- K4CuNi3F12 (Im-3m): r²SCAN+U computed band gap 0.95 eV
- GdTeBr (Pmmn): r²SCAN+rVV10 computed band gap 1.66 eV
- Cs2RbAg2F7 (I4/mmm): hybrid DFT (HSE06) computed band gap 0.00 eV
- Ti2Ni3Sn2 (R3m): DFT (r2SCAN) computed band gap 0.00 eV